Σ = 19 (331) rhodium grain boundary / LDA (SIESTA, unrelaxed, basis: double-ζ polarised) / resistance-area product 0.4376 fΩ m²
Σ3(112) GB in pure Cu / LDA (CP2K, on a learned potential's structure) / resistance-area product 0.1049 fΩ m²
Σ3(111) molybdenum grain boundary with carbon segregated to interstitial site 1 / r²SCAN (our DFT code, on a learned potential's structure) / resistance-area product 1.145 fΩ m²
a Σ3(112) grain boundary in Mo with C for its roomy atom and O for its tight atom / r²SCAN (our DFT code, on a learned potential's structure) / resistance-area product 2.183 fΩ m²
second structural variant of the Σ5 (100) twist boundary in molybdenum / LDA (SIESTA, on a learned potential's structure, single-ζ) / resistance-area product 0.7436 fΩ m²
a Σ3(112) grain boundary in Mo with O in hole 2, in a 3-fold cell / r²SCAN (CP2K, on a learned potential's structure) / resistance-area product 0.8222 fΩ m²
Σ5(210) GB in Cu with S substituted at both the expanded site and the compressed site / LDA (SIESTA, on a learned potential's structure, single-ζ) / resistance-area product 2.785 fΩ m²
a (11-21) grain boundary in Ru / LDA (SIESTA, unrelaxed, basis: double-ζ polarised, mesh ang: 28, transmission mesh ang: 130) / resistance-area product 0.3923 fΩ m²
a Σ13(320) grain boundary in Mo with S in hole 1 and S for its tight atom / LDA (SIESTA, on a learned potential's structure, single-ζ) / resistance-area product 1.016 fΩ m²
Ir Σ3(112) with substitutional S at one expanded GB site in a cell of 2 times the boundary area / LDA (SIESTA, on a learned potential's structure, single-ζ) / resistance-area product 0.6801 fΩ m²
Cu Σ11(332) with C_i at GB site 1 / LDA (SIESTA, unrelaxed, basis: double-ζ polarised, transmission mesh ang: 130) / resistance-area product 0.3916 fΩ m²
Ru (10-11) grain boundary with substitutional S at the tight site / r²SCAN (CP2K, on a learned potential's structure) / resistance-area product 0.7545 fΩ m²